DFT results

r²SCAN run on Sc6TeSe4 (C2/m) finished: mean distance between the selenium site and the 6 closest atoms = 2.716 Å
r²SCAN run on Zn4Cu3 (I4/mmm) finished: mean atomic volume = 13 Å³/atom
SevenNet-l3i5 (machine-learned potential) run on TaZnAl2 (I-4m2) (remark: without LO-TO splitting) finished: highest phonon wavenumber at q = 0 (without LO–TO splitting) = 331 cm^-1
DFT-LDA run on ScNi5 (P6/mmm), under +2.25% shear between [1-100] and [11-20] finished: net magnetic moment μ = 0.2 μB per atom